| Crystal | System | Method | Remark | E_IS relative to neutral site + H₂(g) [eV] |
|---|---|---|---|---|
| a regular Si-O bond near the interface of HfO2/nitrided SiO2 on Si(001) | 1.4 Å into the amorphous SiO2 from interface 2, the first interface of SiO2 with HfO2, total charge 0, reaction: Si-O + H2 → Si-H + H-O | r²SCAN+rVV10 | one path at one site in one model; an end point may not be fully relaxed; the path dips below its start; the reactants have a lower arrangement; not checked against measurements | 0.05 |